DFT-PBEsol gives ScAlN<sub>2</sub> (No. 123) a computed direct band gap of 0.602 eV.